{"compound": "KSr4P2I3", "space_group": "R-3m", "method": "DFT (r2SCAN)", "magnetic moment [Bohr magnetons per atom]": 0.00}
{"compound": "lithium indium selenide (LiInSe2)", "space_group": "Pna21, #33", "method": "r2SCAN+rVV10", "magnetic moment [Bohr magnetons per atom]": 0.00}
{"compound": "Cu1 Ni2 Si1", "space_group": "Fm-3m, #225", "method": "DFT (r2SCAN)", "magnetic moment [Bohr magnetons per atom]": 0.00}
{"compound": "Ba3 Ca1 S4", "space_group": "Cmmm, #65", "method": "r2SCAN+rVV10", "magnetic moment [Bohr magnetons per atom]": 0.00}
{"compound": "Co1 La1 Sn2", "space_group": "Cmcm, #63", "method": "DFT (r2SCAN)", "magnetic moment [Bohr magnetons per atom]": 0.00}
{"compound": "calcium-ferrite-type CaGa2O4", "method": "hybrid DFT (HSE06)", "magnetic moment [Bohr magnetons per atom]": 0.00}
{"compound": "SrSc2O4", "space_group": "Cmcm", "method": "DFT (r2SCAN)", "magnetic moment [Bohr magnetons per atom]": 0.00}
{"compound": "Be1 Ga2 Ir3", "space_group": "P4mm, #99", "method": "DFT (r2SCAN)", "magnetic moment [Bohr magnetons per atom]": 0.00}
{"compound": "Cd1 Li2 Te4 Ti1", "space_group": "I-42m, #121", "method": "r2SCAN+rVV10", "magnetic moment [Bohr magnetons per atom]": 0.00}
{"compound": "Hg12 S14 Sr3 Te1", "space_group": "C2, #5", "method": "r2SCAN+rVV10", "magnetic moment [Bohr magnetons per atom]": 0.00}
{"compound": "Ca1 Fe15 Ge7 O32 Sc1", "space_group": "P1, #1", "method": "r2SCAN+U", "remark": "the magnetic order is undecided", "magnetic moment [Bohr magnetons per atom]": 0.05}
{"compound": "Al4 Ba1 Os4", "space_group": "P4/nmm, #129", "method": "DFT (r2SCAN)", "magnetic moment [Bohr magnetons per atom]": 0.00}
{"compound": "Hf1 N6 W3", "space_group": "P63/mcm, #193", "method": "DFT (r2SCAN)", "magnetic moment [Bohr magnetons per atom]": 0.00}
{"compound": "Ir1 Ni1 Pt1", "space_group": "P-3m1, #164", "method": "DFT (LDA)", "magnetic moment [Bohr magnetons per atom]": 0.00}
{"compound": "ZnO", "space_group": "P31m", "method": "hybrid DFT (HSE06)", "magnetic moment [Bohr magnetons per atom]": 0.00, "measured": "ZnO (P63mc): saturation moment per atom = 0.0045 μB (298 K, defect-induced magnetism, 480 nm thick film, maximum versus thickness; bulk is diamagnetic, SQUID magnetometry)"}
{"compound": "CsSc3Th2S6", "space_group": "R-3m", "method": "DFT (r2SCAN)", "magnetic moment [Bohr magnetons per atom]": 0.00}
{"compound": "Cd1 Rb2 Si1 Te4", "space_group": "I-42m, #121", "method": "DFT (r2SCAN)", "magnetic moment [Bohr magnetons per atom]": 0.00}
{"compound": "C3 Sc1 Sr1", "space_group": "C2/m, #12", "method": "r2SCAN+rVV10", "magnetic moment [Bohr magnetons per atom]": 0.00}
{"compound": "Mo1 O8 Sb2", "space_group": "P21, #4", "method": "DFT (r2SCAN)", "magnetic moment [Bohr magnetons per atom]": 0.00}
{"compound": "Cu1 Lu5 O18 Y6", "space_group": "Cm, #8", "method": "DFT (r2SCAN)", "magnetic moment [Bohr magnetons per atom]": 0.00}
{"compound": "As3 In5 P2", "space_group": "Imm2, #44", "method": "DFT (r2SCAN)", "magnetic moment [Bohr magnetons per atom]": 0.00}
{"compound": "Ag5 Mg3", "space_group": "Cmmm, #65", "method": "DFT (LDA)", "magnetic moment [Bohr magnetons per atom]": 0.00}
{"compound": "F2 N1 Ta1", "space_group": "Cmcm, #63", "method": "r2SCAN+rVV10", "magnetic moment [Bohr magnetons per atom]": 0.00}
{"compound": "Zr3GaBiN2", "space_group": "P21/m", "method": "DFT (r2SCAN)", "magnetic moment [Bohr magnetons per atom]": 0.00}